First-principles data

AgAl5 (P3m1) was studied in r2SCAN, where its a-axis length equals 2.857 Å and its unit cell dimension c equals 27.48 Å.
Fe at the Ge position (Fe_Ge) in Ti₅Ge₃ (P6₃/mcm) (1 in 12) was studied in r2SCAN, where its a-axis length equals 7.525 Å, its unit cell dimension c equals 5.197 Å, its average of the 11 shortest interatomic distances from the doping site equals 2.690 Å and its per-atom volume change ΔV/V0 equals -0.671 %.